{"formula": "Ni2Co3O8", "sg": "C2/m", "case": "neutral oxygen vacancy (next to 2 Co and 1 Ni), 26 atoms/cell", "xc": "DFT (r2SCAN)", "mean outward relaxation of the nearest neighbours around the defect [Å]": 0.078, "maximum atomic displacement in the host lattice [Å]": 0.143}